| crystal | space group | system | method | DOS within ~0.4 eV of EF [states/eV per atom] |
|---|---|---|---|---|
| LaIrSb | P31m | neutral Sb vacancy defect, 27-atom cell | BLYP | 0.434 |